Compound, Symmetry, Functional, Result
C1 N1 Ti3, "P3₁12, No. 151", r2SCAN meta-GGA, cohesive energy per atom 6.62 eV per atom; D(EF) 0.37 per eV per atom
As1 Ge23 O72 Si11 Tl1, "P1, No. 1", r2SCAN meta-GGA, cohesive energy per atom 5.29 eV per atom